First-principles data

With ωB97M-V//ωB97X-D3(BJ), we obtain for gaseous SbCl3(NH3) (name: amminetrichloroantimony) a Sb 5p share of the extra electron's orbital in the fragmented anion of 77 %, a Cl 3p share of the extra electron's orbital in the fragmented anion of 21 % and a root-mean-square radius of the extra electron's orbital in the fragmented anion of 2.0 Å.